Relaxed structures from a DFT study of Zr on Hf's site at the coherent twin boundary through the cations on (111) in HfN (Fm-3m)

They can include metastable forms and reference structures, such as a clean host or a free molecule. Learned potentials proposed many of the starting structures, and made any amorphous part.

A guest at one site (Hf125N126Zr), relaxed in r2SCAN:
252
Lattice="9.6 0 0 -4.8 8.3139 0 0 0 36.7369" pbc="T T T"
Hf 1.593 0.92 1.246
Hf 4.807 0.92 1.246
Hf 8 0.918 1.243
Hf -0.004 3.697 1.242
Hf 3.2 3.703 1.246
Hf 6.404 3.697 1.242
Hf -1.6 6.462 1.242
Hf 1.605 6.469 1.243
Hf 4.795 6.469 1.243
N 3.2 1.848 2.528
N 0.003 1.855 2.542
N 6.397 1.855 2.542
N 1.595 4.613 2.542
N 4.805 4.613 2.542
N -3.192 7.389 2.542
N -0.008 7.389 2.542
N 3.2 7.39 2.543
N -1.6 4.619 2.551
Hf 0 0 3.838
Hf 6.4 0 3.838
Hf 8 2.764 3.844
Hf 0.006 5.546 3.844
Hf 3.2 5.542 3.838
Hf 6.394 5.546 3.844
Hf 3.2 0.014 3.86
Hf 1.612 2.764 3.86
Hf 4.788 2.764 3.86
N 1.56 0.9 5.159
N 4.84 0.9 5.159
N 8 0.924 5.18
N -0.007 3.699 5.175
N 3.2 3.742 5.159
N 6.407 3.699 5.175
N -1.6 6.458 5.175
N 1.6 6.466 5.18
N 4.8 6.466 5.18
Zr 3.2 1.848 6.441
Hf 0.012 1.849 6.473
Hf 6.388 1.849 6.473
Hf -1.6 4.619 6.482
Hf 1.605 4.608 6.473
Hf 4.796 4.608 6.473
Hf -3.193 7.399 6.473
Hf -0.007 7.399 6.473
Hf 3.2 7.39 6.467
N 0 0 7.731
N 6.4 0 7.731
N 8 2.767 7.729
N 0.004 5.545 7.729
N 3.2 5.543 7.731
N 6.396 5.545 7.729
N 1.578 2.784 7.754
N 4.822 2.784 7.754
N -1.6 8.288 7.754
Hf 1.604 0.926 9.121
Hf 4.796 0.926 9.121
Hf 8 0.921 9.124
Hf -0.004 3.697 9.127
Hf 3.2 3.691 9.121
Hf 6.404 3.697 9.127
Hf -1.6 6.462 9.127
Hf 1.603 6.468 9.124
Hf 4.797 6.468 9.124
N 0 0 10.513
N 6.4 0 10.513
N -1.6 2.77 10.515
N 1.599 2.772 10.517
N 4.801 2.772 10.517
N -3.201 5.543 10.515
N 0.001 5.543 10.515
N 3.2 5.542 10.513
N -1.6 8.312 10.517
Hf 0.001 1.846 11.771
Hf 3.2 1.848 11.776
Hf 6.399 1.846 11.771
Hf -1.6 4.619 11.776
Hf 1.601 4.618 11.771
Hf 4.799 4.618 11.771
Hf -3.2 7.392 11.771
Hf 0 7.392 11.771
Hf 3.2 7.39 11.772
N 1.6 0.924 13.067
N 4.8 0.924 13.067
N 8 0.924 13.065
N 0.001 3.695 13.065
N 3.2 3.695 13.067
N 6.399 3.695 13.065
N -1.6 6.467 13.065
N 1.6 6.466 13.065
N 4.8 6.466 13.065
Hf 0 0 14.396
Hf 6.4 0 14.396
Hf -1.6 2.771 14.397
Hf 1.599 2.772 14.397
Hf 4.801 2.772 14.397
Hf -3.2 5.543 14.397
Hf 0 5.543 14.397
Hf 3.2 5.542 14.396
Hf -1.6 8.313 14.397
N 0 1.847 15.701
N 3.2 1.848 15.7
N 6.4 1.847 15.701
N -1.6 4.619 15.701
N 1.601 4.619 15.701
N 4.799 4.619 15.701
N -3.2 7.391 15.701
N 0 7.391 15.701
N 3.2 7.39 15.701
Hf 1.6 0.924 16.997
Hf 4.8 0.924 16.997
Hf 8 0.924 16.996
Hf 0 3.695 16.996
Hf 3.2 3.695 16.997
Hf 6.4 3.695 16.996
Hf -1.6 6.467 16.996
Hf 1.599 6.466 16.996
Hf 4.801 6.466 16.996
N 0 0 18.306
N 3.2 0 18.307
N 6.4 0 18.306
N -1.6 2.771 18.307
N 1.6 2.771 18.307
N 4.8 2.771 18.307
N -3.2 5.543 18.307
N 0 5.543 18.307
N 3.2 5.543 18.306
Hf 0 1.847 19.617
Hf 3.2 1.848 19.616
Hf 6.4 1.847 19.617
Hf -1.6 4.619 19.616
Hf 1.6 4.619 19.617
Hf 4.8 4.619 19.617
Hf -3.2 7.39 19.617
Hf 0 7.39 19.617
Hf 3.2 7.39 19.616
N 1.6 0.924 20.912
N 4.8 0.924 20.912
N 8 0.924 20.912
N 0 3.695 20.912
N 3.2 3.695 20.912
N 6.4 3.695 20.912
N -1.6 6.466 20.912
N 1.6 6.466 20.912
N 4.8 6.466 20.912
Hf 0 0 22.216
Hf 3.2 0 22.216
Hf 6.4 0 22.216
Hf -1.6 2.772 22.217
Hf 1.6 2.771 22.216
Hf 4.8 2.771 22.216
Hf -3.2 5.542 22.217
Hf 0 5.542 22.217
Hf 3.2 5.543 22.216
N 0 1.847 23.547
N 3.2 1.848 23.547
N 6.4 1.847 23.547
N -1.6 4.619 23.548
N 1.601 4.619 23.547
N 4.799 4.619 23.547
N -3.2 7.391 23.547
N 0 7.391 23.547
N 3.2 7.39 23.548
Hf 1.6 0.924 24.84
Hf 4.8 0.924 24.84
Hf 8 0.924 24.839
Hf 0 3.695 24.839
Hf 3.2 3.695 24.84
Hf 6.4 3.695 24.839
Hf -1.6 6.466 24.839
Hf 1.6 6.466 24.839
Hf 4.8 6.466 24.839
N 0 0 26.099
N 6.4 0 26.099
N -1.6 2.771 26.1
N 1.599 2.772 26.099
N 4.801 2.772 26.099
N -3.2 5.543 26.1
N 0 5.543 26.1
N 3.2 5.543 26.099
N -1.6 8.313 26.099
Hf 0.001 1.847 27.489
Hf 3.2 1.848 27.489
Hf 6.399 1.847 27.489
Hf -1.6 4.619 27.489
Hf 1.6 4.618 27.489
Hf 4.8 4.618 27.489
Hf -3.2 7.391 27.489
Hf 0 7.391 27.489
Hf 3.2 7.39 27.489
N 0.001 0.001 28.878
N 3.2 0.002 28.878
N 6.399 0.001 28.878
N -1.6 2.77 28.88
N 1.601 2.77 28.878
N 4.799 2.77 28.878
N -3.201 5.543 28.88
N 0.001 5.543 28.88
N 3.2 5.542 28.878
Hf 1.6 0.924 30.142
Hf 4.8 0.924 30.142
Hf 8 0.921 30.139
Hf 0.001 3.694 30.136
Hf 3.2 3.695 30.142
Hf 6.399 3.694 30.136
Hf -1.6 6.468 30.136
Hf 1.603 6.468 30.139
Hf 4.797 6.468 30.139
N 3.2 1.848 31.427
N -0.001 1.852 31.431
N 6.401 1.852 31.431
N -1.6 4.619 31.432
N 1.595 4.618 31.431
N 4.805 4.618 31.431
N -3.197 7.387 31.431
N -0.003 7.387 31.431
N 3.2 7.39 31.432
Hf 0 0 32.759
Hf 3.2 0.007 32.763
Hf 6.4 0 32.759
Hf 1.606 2.768 32.763
Hf 4.794 2.768 32.763
Hf 8 2.768 32.763
Hf 0.003 5.544 32.763
Hf 3.2 5.543 32.759
Hf 6.397 5.544 32.763
N 1.596 0.921 34.069
N 4.804 0.921 34.069
N 8 0.921 34.069
N -0.002 3.696 34.061
N 3.2 3.7 34.069
N 6.402 3.696 34.061
N -1.6 6.464 34.061
N 1.602 6.468 34.069
N 4.798 6.468 34.069
Hf 3.2 1.848 35.358
Hf 0 1.853 35.362
Hf 6.4 1.853 35.362
Hf -1.6 4.619 35.366
Hf 1.596 4.616 35.362
Hf 4.804 4.616 35.362
Hf -3.195 7.388 35.362
Hf -0.005 7.388 35.362
Hf 3.2 7.39 35.367
N 0.002 0.001 36.665
N 3.2 0.005 36.677
N 6.398 0.001 36.665
N 1.604 2.769 36.677
N 4.796 2.769 36.677
N 8 2.767 36.674
N 0.003 5.545 36.674
N 3.2 5.54 36.665
N 6.397 5.545 36.674

A guest at one site (Hf125N126Zr), relaxed in r2SCAN:
252
Lattice="9.6 0 0 -4.8 8.3139 0 0 0 36.7369" pbc="T T T"
Hf 4.8 0.918 1.241
Hf 0 3.711 1.237
Hf 3.195 3.698 1.241
Hf 6.405 3.698 1.241
Hf -1.586 6.458 1.237
Hf 1.586 6.458 1.237
Hf 1.6 0.924 1.255
Hf 8 0.924 1.255
Hf 4.8 6.466 1.255
N 0 1.88 2.51
N 3.205 1.851 2.545
N 6.395 1.851 2.545
N 4.8 4.613 2.545
N -3.172 7.374 2.51
N 3.172 7.374 2.51
N -1.609 4.613 2.552
N 1.609 4.613 2.552
N 0 7.401 2.552
Hf -1.588 2.757 3.847
Hf 1.588 2.757 3.847
Hf 0 5.543 3.835
Hf -3.206 5.56 3.847
Hf 3.206 5.56 3.847
Hf -1.618 8.311 3.847
Hf 1.618 8.311 3.847
Zr 0 0 3.859
Hf 4.8 2.771 3.852
N 1.639 0.946 5.202
N 4.8 0.921 5.176
N 7.961 0.946 5.202
N 0 3.706 5.181
N 3.197 3.697 5.176
N 6.403 3.697 5.176
N 4.8 6.421 5.202
N -1.591 6.461 5.181
N 1.591 6.461 5.181
Hf 0 1.837 6.457
Hf 3.2 1.848 6.489
Hf 6.4 1.848 6.489
Hf -1.603 4.617 6.478
Hf 1.603 4.617 6.478
Hf 4.8 4.619 6.489
Hf -3.209 7.395 6.457
Hf 0 7.394 6.478
Hf 3.209 7.395 6.457
N 0 0 7.738
N -1.595 2.77 7.733
N 1.595 2.77 7.733
N 4.8 2.771 7.738
N -3.199 5.548 7.733
N 0 5.543 7.729
N 3.199 5.548 7.733
N -1.604 8.31 7.733
N 1.604 8.31 7.733
Hf 1.599 0.923 9.123
Hf 4.8 0.922 9.126
Hf 8.001 0.923 9.123
Hf 0 3.695 9.123
Hf 3.198 3.696 9.126
Hf 6.402 3.696 9.126
Hf -1.6 6.466 9.123
Hf 1.6 6.466 9.123
Hf 4.8 6.467 9.123
N 0 0 10.515
N 3.2 0.001 10.514
N 6.4 0.001 10.514
N 1.601 2.771 10.514
N 4.8 2.771 10.515
N 7.999 2.771 10.514
N 0 5.543 10.513
N 3.201 5.542 10.514
N 6.399 5.542 10.514
Hf 0 1.848 11.772
Hf 3.2 1.847 11.777
Hf 6.4 1.847 11.777
Hf -1.599 4.619 11.774
Hf 1.599 4.619 11.774
Hf 4.8 4.619 11.777
Hf -3.2 7.39 11.772
Hf 0 7.389 11.774
Hf 3.2 7.39 11.772
N 1.599 0.923 13.066
N 4.8 0.923 13.065
N 8.001 0.923 13.066
N 0 3.694 13.066
N 3.2 3.695 13.065
N 6.4 3.695 13.065
N -1.601 6.467 13.066
N 1.601 6.467 13.066
N 4.8 6.468 13.066
Hf 0 0 14.397
Hf 3.201 0 14.396
Hf 6.399 0 14.396
Hf -1.601 2.772 14.396
Hf 1.601 2.772 14.396
Hf 4.8 2.771 14.397
Hf -3.2 5.542 14.396
Hf 0 5.543 14.394
Hf 3.2 5.542 14.396
N 0 1.848 15.7
N 3.199 1.847 15.701
N 6.401 1.847 15.701
N -1.599 4.619 15.702
N 1.599 4.619 15.702
N 4.8 4.62 15.701
N -3.2 7.39 15.7
N 0 7.389 15.702
N 3.2 7.39 15.7
Hf 1.6 0.924 16.997
Hf 4.8 0.925 16.997
Hf 8 0.924 16.997
Hf 0 3.694 16.997
Hf 3.201 3.695 16.997
Hf 6.399 3.695 16.997
Hf -1.601 6.467 16.997
Hf 1.601 6.467 16.997
Hf 4.8 6.467 16.997
N 0 0 18.307
N 3.2 0 18.306
N 6.4 0 18.306
N -1.6 2.771 18.306
N 1.6 2.771 18.306
N 4.8 2.771 18.307
N -3.2 5.542 18.306
N 0 5.543 18.304
N 3.2 5.542 18.306
Hf 0 1.848 19.616
Hf 3.2 1.847 19.616
Hf 6.4 1.847 19.616
Hf -1.599 4.62 19.616
Hf 1.599 4.62 19.616
Hf 4.8 4.619 19.616
Hf -3.199 7.39 19.616
Hf 0 7.389 19.616
Hf 3.199 7.39 19.616
N 1.599 0.923 20.912
N 4.8 0.924 20.911
N 8.001 0.923 20.912
N 0 3.694 20.913
N 3.2 3.695 20.911
N 6.4 3.695 20.911
N -1.601 6.467 20.913
N 1.601 6.467 20.913
N 4.8 6.467 20.912
Hf 0 0 22.217
Hf 3.201 0.001 22.216
Hf 6.399 0.001 22.216
Hf -1.601 2.771 22.216
Hf 1.601 2.771 22.216
Hf 4.8 2.771 22.218
Hf -3.2 5.542 22.216
Hf 0 5.543 22.215
Hf 3.2 5.542 22.216
N 0 1.848 23.546
N 3.199 1.847 23.547
N 6.401 1.847 23.547
N -1.599 4.619 23.547
N 1.599 4.619 23.547
N 4.8 4.62 23.547
N -3.2 7.39 23.546
N 0 7.389 23.547
N 3.2 7.39 23.546
Hf 1.6 0.924 24.84
Hf 4.8 0.924 24.838
Hf 8 0.924 24.84
Hf 0 3.695 24.839
Hf 3.2 3.695 24.838
Hf 6.4 3.695 24.838
Hf -1.6 6.466 24.839
Hf 1.6 6.466 24.839
Hf 4.8 6.466 24.84
N 0 0 26.098
N 3.201 0 26.098
N 6.399 0 26.098
N -1.6 2.772 26.098
N 1.6 2.772 26.098
N 4.8 2.771 26.099
N -3.2 5.542 26.098
N 0 5.543 26.098
N 3.2 5.542 26.098
Hf 0 1.847 27.488
Hf 3.2 1.848 27.488
Hf 6.4 1.848 27.488
Hf -1.6 4.619 27.488
Hf 1.6 4.619 27.488
Hf 4.8 4.619 27.488
Hf -3.2 7.39 27.488
Hf 0 7.39 27.488
Hf 3.2 7.39 27.488
N 0 0 28.875
N 3.198 0.001 28.879
N 6.402 0.001 28.879
N -1.599 2.769 28.879
N 1.599 2.769 28.879
N 4.8 2.771 28.881
N -3.201 5.544 28.879
N 0 5.543 28.878
N 3.201 5.544 28.879
Hf 1.597 0.922 30.142
Hf 4.8 0.921 30.134
Hf 8.003 0.922 30.142
Hf 0 3.696 30.137
Hf 3.198 3.696 30.134
Hf 6.402 3.696 30.134
Hf -1.599 6.466 30.137
Hf 1.599 6.466 30.137
Hf 4.8 6.47 30.142
N 0 1.85 31.428
N 3.206 1.851 31.429
N 6.394 1.851 31.429
N -1.603 4.617 31.432
N 1.603 4.617 31.432
N 4.8 4.612 31.429
N -3.198 7.389 31.428
N 0 7.394 31.432
N 3.198 7.389 31.428
Hf 0 0 32.759
Hf 3.194 0 32.761
Hf 6.406 0 32.761
Hf -1.597 2.766 32.761
Hf 1.597 2.766 32.761
Hf 4.8 2.771 32.767
Hf -3.203 5.548 32.761
Hf 0 5.543 32.755
Hf 3.203 5.548 32.761
N 1.602 0.925 34.07
N 4.8 0.919 34.059
N 7.998 0.925 34.07
N 0 3.7 34.065
N 3.195 3.698 34.059
N 6.405 3.698 34.059
N -1.595 6.464 34.065
N 1.595 6.464 34.065
N 4.8 6.464 34.07
Hf 0 1.848 35.357
Hf 3.207 1.852 35.36
Hf 6.393 1.852 35.36
Hf -1.604 4.617 35.364
Hf 1.604 4.617 35.364
Hf 4.8 4.611 35.36
Hf -3.2 7.39 35.357
Hf 0 7.394 35.364
Hf 3.2 7.39 35.357
N 0 0 36.675
N 3.192 0.001 36.671
N 6.408 0.001 36.671
N 1.597 2.764 36.671
N 4.8 2.771 36.682
N 8.003 2.764 36.671
N 0 5.543 36.651
N 3.205 5.549 36.671
N 6.395 5.549 36.671

A guest at one site (Hf125N126Zr), relaxed in r2SCAN:
252
Lattice="9.6 0 0 -4.8 8.3139 0 0 0 36.7369" pbc="T T T"
Hf 1.6 0.924 1.245
Hf 4.8 0.925 1.247
Hf 8 0.925 1.247
Hf -0.001 3.694 1.247
Hf 3.201 3.694 1.247
Hf 6.4 3.695 1.246
Hf -1.601 6.466 1.247
Hf 1.6 6.466 1.246
Hf 4.801 6.466 1.247
N 0.001 1.847 2.544
N 3.199 1.847 2.544
N 6.4 1.847 2.542
N -1.6 4.619 2.542
N 1.6 4.618 2.541
N 4.8 4.619 2.542
N -3.2 7.391 2.544
N 0 7.39 2.541
N 3.2 7.39 2.541
Hf -0.001 0 3.847
Hf 3.201 0 3.847
Hf 6.4 -0.001 3.846
Hf 1.6 2.772 3.847
Hf 4.802 2.772 3.846
Hf 7.998 2.772 3.846
Hf 0.001 5.543 3.846
Hf 3.199 5.543 3.846
Hf 6.4 5.541 3.846
N 1.6 0.924 5.179
N 4.799 0.925 5.178
N 8.001 0.925 5.178
N -0.001 3.693 5.178
N 3.201 3.693 5.178
N 6.4 3.695 5.18
N -1.602 6.467 5.178
N 1.6 6.466 5.173
N 4.802 6.467 5.178
Hf 0 1.847 6.473
Hf 3.2 1.847 6.473
Hf 6.4 1.847 6.471
Hf -1.6 4.619 6.471
Hf 1.6 4.623 6.466
Hf 4.8 4.619 6.471
Hf -3.2 7.39 6.473
Hf 0.003 7.388 6.466
Hf 3.197 7.388 6.466
N -1.599 2.771 7.732
N 1.6 2.791 7.721
N 4.799 2.771 7.732
N -3.2 5.544 7.732
N 0.001 5.543 7.73
N 3.199 5.543 7.73
N -1.583 8.304 7.721
N 1.6 8.313 7.73
N 4.783 8.304 7.721
Zr 1.6 0.924 9.122
Hf 4.801 0.922 9.122
Hf 7.999 0.922 9.122
Hf 0.001 3.697 9.122
Hf 3.199 3.697 9.122
Hf 6.4 3.695 9.122
Hf -1.597 6.466 9.122
Hf 1.6 6.466 9.122
Hf 4.797 6.466 9.122
N -1.599 2.771 10.513
N 1.6 2.791 10.523
N 4.799 2.771 10.513
N -3.2 5.544 10.513
N 0.001 5.543 10.514
N 3.199 5.543 10.514
N -1.583 8.304 10.523
N 1.6 8.313 10.514
N 4.783 8.304 10.523
Hf 0 1.847 11.772
Hf 3.2 1.847 11.772
Hf 6.4 1.847 11.774
Hf -1.6 4.619 11.774
Hf 1.6 4.623 11.779
Hf 4.8 4.619 11.774
Hf -3.2 7.39 11.772
Hf 0.003 7.388 11.779
Hf 3.197 7.388 11.779
N 1.6 0.924 13.066
N 4.799 0.925 13.067
N 8.001 0.925 13.067
N -0.001 3.693 13.067
N 3.201 3.693 13.067
N 6.4 3.695 13.065
N -1.602 6.466 13.067
N 1.6 6.466 13.072
N 4.802 6.466 13.067
Hf -0.001 0 14.398
Hf 3.201 0 14.398
Hf 1.6 2.772 14.398
Hf 4.802 2.772 14.398
Hf 7.998 2.772 14.398
Hf 0.001 5.543 14.399
Hf 3.199 5.543 14.399
Hf 6.4 5.541 14.398
Hf 1.6 8.313 14.399
N 0.001 1.847 15.701
N 3.199 1.847 15.701
N 6.4 1.847 15.703
N -1.6 4.619 15.703
N 1.6 4.618 15.704
N 4.8 4.619 15.703
N -3.2 7.391 15.701
N 0 7.39 15.704
N 3.2 7.39 15.704
Hf 1.6 0.924 17
Hf 4.8 0.925 16.998
Hf 8 0.925 16.998
Hf -0.001 3.694 16.998
Hf 3.201 3.694 16.998
Hf 6.4 3.695 16.999
Hf -1.601 6.466 16.998
Hf 1.6 6.466 16.998
Hf 4.801 6.466 16.998
N 3.201 -0.001 18.308
N 6.4 -0.001 18.308
N 9.599 -0.001 18.308
N -1.6 2.771 18.309
N 1.6 2.772 18.308
N 4.8 2.771 18.309
N -3.2 5.542 18.309
N 0 5.543 18.308
N 3.2 5.543 18.308
Hf 0.001 1.847 19.618
Hf 3.199 1.847 19.618
Hf 6.4 1.847 19.618
Hf -1.6 4.619 19.618
Hf 1.6 4.618 19.619
Hf 4.8 4.619 19.618
Hf -3.2 7.391 19.618
Hf 0 7.39 19.619
Hf 3.2 7.39 19.619
N 1.6 0.924 20.915
N 4.8 0.924 20.914
N 8 0.924 20.914
N 0 3.695 20.914
N 3.2 3.695 20.914
N 6.4 3.695 20.914
N -1.601 6.466 20.914
N 1.6 6.466 20.913
N 4.801 6.466 20.914
Hf 3.201 0 22.218
Hf 6.4 0 22.219
Hf 9.599 0 22.218
Hf -1.6 2.771 22.219
Hf 1.6 2.772 22.218
Hf 4.8 2.771 22.219
Hf -3.2 5.543 22.219
Hf 0 5.543 22.219
Hf 3.2 5.543 22.219
N 0 1.847 23.549
N 3.2 1.847 23.549
N 6.4 1.847 23.549
N -1.6 4.619 23.549
N 1.6 4.618 23.549
N 4.8 4.619 23.549
N -3.2 7.391 23.549
N -0.001 7.39 23.549
N 3.201 7.39 23.549
Hf 1.6 0.924 24.842
Hf 4.8 0.924 24.841
Hf 8 0.924 24.841
Hf 0 3.695 24.841
Hf 3.2 3.695 24.841
Hf 6.4 3.695 24.841
Hf -1.6 6.466 24.841
Hf 1.6 6.466 24.84
Hf 4.8 6.466 24.841
N 0 0 26.101
N 3.2 0 26.101
N 6.4 0 26.101
N -1.6 2.771 26.101
N 1.6 2.771 26.101
N 4.8 2.771 26.101
N -3.2 5.543 26.101
N 0 5.543 26.101
N 3.2 5.543 26.101
Hf 0 1.847 27.491
Hf 3.2 1.847 27.491
Hf 6.4 1.848 27.491
Hf -1.6 4.619 27.491
Hf 1.6 4.619 27.491
Hf 4.8 4.619 27.491
Hf -3.2 7.39 27.491
Hf 0 7.39 27.491
Hf 3.2 7.39 27.491
N 0 0 28.881
N 3.2 0 28.881
N 6.4 0 28.881
N -1.6 2.771 28.881
N 1.6 2.771 28.881
N 4.8 2.771 28.881
N -3.2 5.543 28.881
N 0 5.543 28.881
N 3.2 5.543 28.881
Hf 1.6 0.924 30.14
Hf 4.8 0.924 30.14
Hf 8 0.924 30.14
Hf 0 3.695 30.14
Hf 3.2 3.695 30.14
Hf 6.4 3.695 30.141
Hf -1.6 6.466 30.14
Hf 1.6 6.466 30.141
Hf 4.8 6.466 30.14
N 0 1.847 31.433
N 3.2 1.847 31.433
N 6.4 1.847 31.433
N -1.6 4.619 31.433
N 1.6 4.618 31.432
N 4.8 4.619 31.433
N -3.2 7.391 31.433
N 0 7.39 31.432
N 3.2 7.39 31.432
Hf 3.201 0 32.763
Hf 6.4 0 32.763
Hf 9.599 0 32.763
Hf -1.6 2.771 32.763
Hf 1.6 2.772 32.763
Hf 4.8 2.771 32.763
Hf -3.2 5.542 32.763
Hf 0 5.543 32.763
Hf 3.2 5.543 32.763
N 1.6 0.924 34.067
N 4.8 0.924 34.068
N 8 0.924 34.068
N 0 3.695 34.068
N 3.2 3.695 34.068
N 6.4 3.695 34.068
N -1.601 6.466 34.068
N 1.6 6.466 34.068
N 4.801 6.466 34.068
Hf 0.001 1.847 35.364
Hf 3.199 1.847 35.364
Hf 6.4 1.847 35.364
Hf -1.6 4.619 35.364
Hf 1.6 4.619 35.363
Hf 4.8 4.619 35.364
Hf -3.2 7.391 35.364
Hf 0 7.39 35.363
Hf 3.2 7.39 35.363
N 3.201 0 36.674
N 6.4 0 36.674
N 9.599 0 36.674
N -1.6 2.771 36.673
N 1.6 2.772 36.674
N 4.8 2.771 36.673
N -3.2 5.542 36.673
N 0 5.543 36.674
N 3.2 5.543 36.674
